First-principles data

We ran HSE03 on rutile (titanium(IV) oxide) and found that its theoretical direct gap E$_{g}$,dir is 2.969 eV. Experiment gives it a smallest direct gap of 3.2 eV (rutile). We ran HSE06 on Si2P2O [Cmc21] and found that its theoretical direct gap E$_{g}$,dir is 2.527 eV. We ran PBE0 on Si$_{3}$Sn [No. 115] (under biaxial strain of -1.5% in the (001) plane) and found that its theoretical direct gap E$_{g}$,dir is 1.865 eV. We ran HSE03 on O$_{6}$Pb$_{2}$SnTi [No. 123] and found that its theoretical direct gap E$_{g}$,dir is 2.820 eV.